Simulation summary

Formula  System  Method  Remark  lg(r_net / s⁻¹) per site, competing pathways excluded, T = 150 °C  lg(r_net / s⁻¹) per site, competing pathways excluded, T = 250 °C  lg(r_net / s⁻¹) per site, competing pathways excluded, T = 350 °C  lg(r_net / s⁻¹) per site, competing pathways excluded, T = 450 °C
amorphous Si3N4 with 4.3×10¹⁴ cm⁻² NH2 and 4.3×10¹⁴ cm⁻² NH  reaction NMe3 → C3H9N* (in which the surface's N-Si bond parts; NMe3 = trimethylamine), 1.16 nm² cell, gas at 10 Pa  transition-state theory on rev-vdW-DF2//r2SCAN+rVV10  this method missed its lab check on sticking probabilities; its edge-sharing tetrahedra may be unusually reactive; one patch of a glass that a learned potential made; other bonds change too; the product can fall back, so it assumes a further step that takes 1 s; the slab has a lower form  -10.7  -10.9  -11.3  -11.6